{"compound": "Mn2HgGa", "space_group": "P4/mmm, No. 123", "method": "r²SCAN", "r²SCAN-calculated μ_0M_s [T]": 0.00}
{"compound": "cementite-type tricobalt carbide", "method": "r²SCAN", "r²SCAN-calculated μ_0M_s [T]": 1.27, "magnetocrystalline anisotropy field from self-consistent r2SCAN calculations [T]": 1.2, "theoretical limit of the maximum energy product (self-consistent r2SCAN) [kJ/m³]": 320, "κ (magnetic hardness, r2SCAN, self-consistent)": 0.69}